Calculated properties

Q: What does HSE give for a silicon interstitial defect in AlN (aluminium nitride) (defect charge of +4)?
A: The distance between Si and its nearest N neighbour is 1.68 Å, the 2nd to 3rd shortest Si–N interatomic distance is 1.78 Å, the distance between Si and its 4th closest N neighbour is 1.86 Å and the distance between Si and its nearest Al neighbour is 2.34 Å.

Q: What does HSE give for β-trisilicon tetranitride?
A: The silicon–nitrogen distance for the 4 closest nitrogen neighbors is 1.73 Å and the Si–N stretching force constant for the 4 nearest N neighbors is 16.1 eV/Å².